Calculated properties

According to PET-OMAD-S (machine-learned potential), ordered Zr1.5Hf1.5N4 (space group Imm2) has an average volume per atom of 13.1 Å^3/atom.